First-principles data

When the CrB-type NiB (001) surface (4.5 Å thick layer) is calculated with LDA, the electronic DOS in a window of about ±0.2 eV centered on the Fermi energy is 0.349 states/eV per atom.
We ran GGA-PBE on the beta-Ag2Te (001) surface (11.6 Å thick layer) (remark: doubtful) and found that its electronic DOS in a window of about ±0.2 eV centered on the Fermi energy is 0.039 states/eV per atom.
We ran revPBE on the (0001) surface of Rh3Si2 (P-3m1) (5.0 Å film) and found that its electronic DOS in a window of about ±0.2 eV centered on the Fermi energy is 0.554 states/eV per atom.
When the ZrCu2Cd (110) surface (No. 225) (6.8 Å thick layer) is calculated with PW91, the electronic DOS in a window of about ±0.2 eV centered on the Fermi energy is 0.863 states/eV per atom.
When the body-centered cubic Mo (110) surface (4.4 Å thick layer) is calculated with GGA-PBEsol, the electronic DOS in a window of about ±0.2 eV centered on the Fermi energy is 1.046 states/eV per atom.
We ran GGA-PBE on the IrCo2 (100) surface (No. 71) (3.9 Å thick layer) (remark: doubtful) and found that its electronic DOS in a window of about ±0.2 eV centered on the Fermi energy is 2.425 states/eV per atom.
We ran GGA-PBE on the AuGa (010) surface (No. 62) (5.6 Å thick layer) (remark: doubtful) and found that its electronic DOS in a window of about ±0.2 eV centered on the Fermi energy is 0.317 states/eV per atom.
When a (010)-oriented film of Fe2Co (roughly 8 Å in thickness, a {110} face of the cubic parent, outermost iron substituted with aluminum) is calculated with GGA-PBE, the electronic DOS in a window of about ±0.2 eV centered on the Fermi energy is 0.705 states/eV per atom, the near-E_F spin polarization is -34.30 % and the highest spin moment of any atom is 2.455 Bohr magnetons.
When a (0001)-oriented film of FeCo2 (roughly 12 Å in thickness, a {111} face of the cubic parent, outermost cobalt substituted with iridium) is calculated with GGA-PBE, the electronic DOS in a window of about ±0.2 eV centered on the Fermi energy is 1.302 states/eV per atom, the near-E_F spin polarization is 6.80 % and the highest spin moment of any atom is 2.102 Bohr magnetons.
When Mg2AuCd (No. 225) is calculated with GGA-PBEsol, the electronic DOS in a window of about ±0.2 eV centered on the Fermi energy is 0.283 states/eV per atom and the average Fermi velocity is 12.86 10⁵ m/s.
When a two-dimensional structure of MoOS (No. 129) (2 ML) is calculated with PBE+D3(BJ), the electronic DOS in a window of about ±0.2 eV centered on the Fermi energy is 0.552 states/eV per atom.
When the delta-TiH2 (111) surface (No. 225) (12.8 Å thick layer) is calculated with PW91, the electronic DOS in a window of about ±0.2 eV centered on the Fermi energy is 0.722 states/eV per atom.
We ran LDA on the WCoAl (0001) surface (No. 151) (10.7 Å thick layer) and found that its electronic DOS in a window of about ±0.2 eV centered on the Fermi energy is 0.632 states/eV per atom.
When the LiAg2 (0001) surface (No. 164) (13.6 Å thick layer) is calculated with GGA-PBE, the electronic DOS in a window of about ±0.2 eV centered on the Fermi energy is 0.299 states/eV per atom.
We ran GGA-PBE on Fe2GeSi (No. 4) and found that its electronic DOS in a window of about ±0.2 eV centered on the Fermi energy is 0.839 states/eV per atom, its near-E_F spin polarization is -66.97 % and its highest spin moment of any atom is 1.099 Bohr magnetons.
When a (100)-oriented film of BaIn4 (thickness ≈ 7 Å, Li substituted for the outermost In) is calculated with r2SCAN+rVV10 (remark: doubtful), the electronic DOS in a window of about ±0.2 eV centered on the Fermi energy is 0.600 states/eV per atom.